DFT results

1. W₂InRbO₈ (P3̄m1): hybrid DFT (HSE06) theoretical bandgap 6.3 eV
2. Lu₆Sr₄O₁₃ (C2/m): r2SCANh theoretical bandgap 4.5 eV